DFT results

Within LAK on r²SCAN geometries, an O atom (bonded to 3 Ga and 1 Zn; to 3 Ga without the defect; 3.56 Å from the defect) at an O vacancy holding two H (charge +2; as one H on metal and a hydroxyl; the missing O was bonded to 3 Ga; nearest metals Ga at 1.8 Å, Ga at 1.8 Å, Ga at 2.5 Å, Ga at 3.3 Å and Ga at 3.4 Å) in amorphous Ga-Zn-O with Ga:Zn = 5:1 (remark: such values missed their lab check; a learned potential made the glass) is found to have an oxygen-17 quadrupolar coupling C_Q of 2.73 MHz.

WC (P-6m2) (WC-type structure, under a constant hydrostatic pressure of 8 GPa, in shear on (0001) along [1-100], other stresses relaxed, stress and strain counted from the hydrostatic state) was studied in DFT (PBEsol), where its true stress in shear at 1.4% strain equals 4.75 GPa, its true stress in shear at 3.5% strain equals 11.8 GPa, its true stress in shear at 7% strain equals 22.9 GPa, its true stress in shear at 10.5% strain equals 32.6 GPa, its true stress in shear at 14% strain equals 38.6 GPa and its true stress in shear at 15.8% strain equals 39.6 GPa.

The arsenic-vacancy pair (As_Ge–V_O) in rutile GeO2 (No. 136) (charge 0, spin 1/2, about Cs symmetry, nucleus: O with 3 Ge at 1.86 to 1.96 Å, 1.96 Å from the atom with the most spin, mean of 2 alike) was studied in HSE06 hybrid DFT (remark: this charge is never the stable one), where its PAW-sphere p spin population of the atom equals 0.041 electrons.

An O atom (bonded to 1 In, 1 Ga and 1 Zn at 1.83 to 2.18 Å) in amorphous In-Ga-Zn oxide (In:Ga:Zn = 1:1:2) (defect-free, quenched sample 8) was studied in HSE06 on r²SCAN geometries (remark: such values missed their lab check; a learned potential made the glass), where its oxygen-17 quadrupolar coupling C_Q equals 3.47 MHz.